DFT results

According to r²SCAN+rVV10, Mo-substituted Cu(100) with 25% Mo in the first atomic layer (remark: the added element's arrangement is assumed) has a vacuum work function of 4.48 eV.